First-principles data

PdPtS2 (space group Pmm2) by PBEsol => a 3.473 Å, unit cell dimension b 6.086 Å, unit cell dimension c 6.942 Å
ordered Ta0.5Nb0.5P (space group Cm) by PBE => a 11.90 Å, unit cell dimension b 3.338 Å, unit cell dimension c 6.693 Å, crystal density 8.739 g cm⁻³, average distance from each atom to its closest neighbor 2.538 Å, β (conventional cell) 106.3 degrees
LaPd2Ge2 (space group I4/mmm), Ba substituting for La, 1 in 5 by r2SCAN => a 4.425 Å, unit cell dimension c 10.12 Å, mean dopant–neighbour distance over the 16 closest atoms 3.398 Å, change in cell volume per atom 1.762 %
Ga3Al3As5Sb (space group P3m1), Si-on-As substitution (site 3 of 5), 1 in 15 by PBE => a 4.086 Å, unit cell dimension c 20.42 Å, mean dopant–neighbour distance over the 4 closest atoms 2.426 Å, change in cell volume per atom -0.534 %